1. Cu4GaGe (space group C2/m, No. 12), neutral Ga(Cu) (next to 7 Cu, 4 Ga and 1 Ge), 24-atom host supercell: r2SCAN average outward displacement of the defect's nearest neighbors 0.048 angstrom, greatest distance moved by any host atom 0.356 angstrom
2. Sc4C3 (space group I-43d), Pb substituting for Sc, 1 in 16: HSE06 calculated largest energy gap near the Fermi level 0.668 eV, calculated ε(lowest unoccupied) − ε(highest occupied) 0.443 eV, total spin magnetic moment of the cell 1 μB, max. atomic spin moment ms 0.085 μB
3. Hf2Co2In (space group P4/mbm): MS-PBEl DOS within ~0.2 eV of EF 0.803 states/eV per atom
4. ThCr2Si2-type BaRu2As2 (space group I4/mmm), (101) surface, 7.8 Å film: PBEsol work function 4.24 eV
5. SrLa3Ag2Zn2 (space group Cm, No. 8): vdW-DF2 (remark: doubtful: it includes the strain energy of another functional's geometry) E_form -0.27 eV per atom
6. K2NaAg3C6N6 (space group P-31m, No. 162), neutral V(Ag), 36-atom host supercell: HSE06 calculated largest energy gap near the Fermi level 2.775 eV, calculated ε(lowest unoccupied) − ε(highest occupied) 0.689 eV, total spin magnetic moment of the cell 1 μB, max. atomic spin moment ms 0.216 μB
7. CuP2O4H4 (space group P21/c), Si substituting for P, 12.5% Si: HSE06+D3(BJ) calculated largest energy gap near the Fermi level 2.171 eV, calculated ε(lowest unoccupied) − ε(highest occupied) 1.682 eV, total spin magnetic moment of the cell 3 μB, max. atomic spin moment ms 0.803 μB
8. NiAs-type AlAs (space group P63/mmc), Ta substituting for Al, 1 in 18: HSE06 substitution energy E_sub 0.28 eV
9. chalcopyrite AgAlS2: HSE06 lattice constant a 5.742 angstrom, c lattice constant 10.39 angstrom; vs measured: a = 5.707, c = 10.28 Å (chalcopyrite, 298 K)
10. Eu2Zn4SiGe3 (space group Amm2): PBEsol+D3(BJ)+U calculated energy gap 0.00 eV
11. Ti3InN2 (space group P6_3/mmc, No. 194), neutral V(In), 48-atom host supercell, chemical potentials taken from the elemental phases: PBEsol energy of formation 2.11 eV
12. MgPt3O8 (space group R-3m, No. 166): r2SCAN+rVV10 calculated energy gap 0.00 eV
13. Mg5CuNi2O8 (space group P4/mmm), neutral Mg vacancy (site 1 of 2), 32-atom cell: PBEsol DOS within ~0.4 eV of EF 0.239 states/eV per atom, total spin magnetic moment of the cell 0.015 μB, max. atomic spin moment ms 0.008 μB
14. Sc6Ga2N (space group Fm-3m, No. 225), Hg(Ga), 1-in-8 replacement: PBEsol DOS within ~0.4 eV of EF 0.806 states/eV per atom
15. SrGeF, (11-20)-oriented film, approximately 8 Å thick, indexed in the ordered unit cell, with Pb on the outermost Ge sites: BLYP E_vac − E_CBM 2.48 eV
16. Ag7Cu3 (space group P4mm, No. 99), (1 1 0) face, thickness t = 6.0 Å: r2SCAN+SOC (remark: doubtful) DOS within ~0.2 eV of EF 0.286 states/eV per atom
17. PbPo (space group Fm-3m, No. 225), (0 0 1) face, thickness t = 9.9 Å: r2SCAN E_vac − E_CBM 3.86 eV
18. Sr2ZrAlO6 (space group Fm-3m, No. 225), neutral V(O), 30-atom host supercell, chemical potentials taken from the elemental phases: PBEsol energy of formation 0.39 eV
19. Ta4ZnC2P (space group P-6m2, No. 187): HSE06 DOS within ~0.4 eV of EF 0.245 states/eV per atom
20. ordered Ga0.5Al0.5P0.5Sb0.5 (space group Cm, No. 8), (0 1 0) face, thickness t = 8.2 Å: HISS E_vac − E_CBM 3.60 eV
21. Ti4O5 (space group I4/m), (001) surface, 8.3 Å film: r2SCAN average nearest-neighbour interatomic distance 2.024 angstrom, height difference between the highest and lowest nuclei in the film 6.579 angstrom, shortest nearest-neighbor distance 2.006 angstrom
22. Ti10BC5Si4 (space group P2/m): r2SCAN V/N 12.5 Å^3/atom
23. MgZrPd2 (space group Fm-3m, No. 225), (1 1 0) face, thickness t = 6.9 Å: mBEEF (remark: doubtful) DOS within ~0.2 eV of EF 0.721 states/eV per atom
24. Sc6GeS5 (space group C2/m, No. 12): r2SCAN+SOC V/N 18.3 Å^3/atom
25. SrP2 (space group P2_1/c, No. 14): PBEsol V/N 23.4 Å^3/atom
26. Au3Ag12Cu (space group P4/mmm, No. 123), Pd(Au) (site 1 of 2), 1-in-6 replacement: r2SCAN DOS within ~0.4 eV of EF 0.279 states/eV per atom
27. CdHg2S2Se (space group Cmc2_1, No. 36): HSE06 V/N 26.9 Å^3/atom
28. Zr2ZnN (space group P6_3/mmc, No. 194), neutral V(Zn), 32-atom host supercell, chemical potentials taken from the elemental phases: HSE06 (remark: doubtful: it includes the strain energy of another functional's geometry) energy of formation 2.41 eV
29. AgF3 (space group Im-3, No. 204), Cl(F), 1-in-24 replacement: r2SCAN lattice constant a 8.109 angstrom, mean dopant-site bond length (CN = 2) 2.320 angstrom, ΔV/V (per-atom volumes) -0.495 %
30. PH4I (space group P4/nmm, No. 129), Sn(P), 1-in-8 replacement: DSH calculated largest energy gap near the Fermi level 4.920 eV, calculated ε(lowest unoccupied) − ε(highest occupied) 0.000 eV, total spin magnetic moment of the cell 1 μB, max. atomic spin moment ms 0.094 μB
31. Mn2Te3 (space group P6_3/mcm, No. 193), (10-11) face, thickness t = 6.1 Å: PBEsol+DMFT calculated energy gap 0.00 eV
32. LaRuPdSi2 (space group I-4m2, No. 119), (1 0 0) face, thickness t = 10.3 Å: HSE06 DOS within ~0.2 eV of EF 0.294 states/eV per atom